With LDA+U, we obtain for Cd1 Cr1 F6 In1 [#149] a lowest ω_opt(Γ) (< 0 if imaginary) of 49.48 cm⁻¹.